First-principles data

| compound | system | functional | remark | result |
|---|---|---|---|---|
| Ge(111):H (1 ML H on the top Ge atoms) after adsorption of 2.4 O per nm² | reaction H2O(g) → O(surface) + H2(g), cell area 1.25 nm² | RPBE//r2SCAN+rVV10 | r2SCAN+rVV10 missed its lab check on metals | integral reaction energy at this coverage, averaged from zero coverage 0.05 eV |
| Si0.5Ge0.5(100)-p(2×2) buckled dimers + 8.2 Cl/nm² (adsorbed on the bare surface) | reaction Cl(g) → Cl(surface), cell area 1.23 nm² | r2SCAN+rVV10 | this method missed its lab check on metals; a rebuilt layer, which a real surface needn't reach; one random arrangement of the alloy | integral reaction energy at this coverage, averaged from zero coverage -3.64 eV |
| initially bare bixbyite In2O3(111), after adsorbing 6.8 H per nm² | reaction 1/2 H2(g) → H(surface), 1.78 nm² cell | rev-vdW-DF2//r2SCAN+rVV10 | not checked against measurements; a rebuilt layer, which a real surface needn't reach; electrons probably enter the slab's conduction band, so it's sensitive to the cell and method | integral reaction energy at this coverage, averaged from zero coverage -0.37 eV; mean energy of reaction for raising the coverage from 4.5 per nm² to this value -0.36 eV |
| diamond(100)-(2×1), with one H on each dimer atom, after replacing 15.8 H per nm² by Br | reaction H(surface) + HBr(g) → Br(surface) + H2(g), cell area 1.01 nm² | r2SCAN+rVV10 | this method missed its lab check on metals; a rebuilt layer, which a real surface needn't reach | integral reaction energy at this coverage, averaged from zero coverage 2.11 eV; mean energy of reaction for raising the coverage from 11.9 per nm² to this value 3.16 eV |
| initially bare InP(110), after adsorbing 4.1 N per nm² | reaction NH3(g) → N(surface) + 3/2 H2(g), 1.47 nm² cell | RPBE//r2SCAN+rVV10 | r2SCAN+rVV10 missed its lab check on metals; a rebuilt layer, which a real surface needn't reach | integral reaction energy at this coverage, averaged from zero coverage 1.33 eV |
| hydroxylated rutile SnO2(110), with 4.7 terminal OH and 4.7 bridging OH per nm², after replacing 0.8 OH per nm² by Br | reaction OH(surface) + HBr(g) → Br(surface) + H2O(g), 1.29 nm² cell | RPBE//r2SCAN+rVV10 | not checked against measurements; sensitive to the slab's thickness | integral reaction energy at this coverage, averaged from zero coverage -0.36 eV |
| ruthenium (10-10) surface, bare before adsorption, with 17.4 × 10¹⁴ H atoms/cm² adsorbed | reaction H(g) → H(surface), cell area 0.92 nm² | r2SCAN+rVV10 | this method missed its lab check; r2SCAN+rVV10's magnetism here may be an artefact | integral reaction energy at this coverage, averaged from zero coverage -2.90 eV |
| restructured clean β-Si3N4(0001) after a surface chlorine uptake of 9.3 atoms nm⁻² | reaction 1/2 Cl2(g) → Cl(surface), cell area 1.50 nm² | RPBE//r2SCAN+rVV10 | not checked against measurements; a rebuilt layer, which a real surface needn't reach; its edge-sharing tetrahedra may be unusually reactive | integral reaction energy at this coverage, averaged from zero coverage -1.23 eV; mean energy of reaction for raising the coverage from 5.3 per nm² to this value -0.47 eV |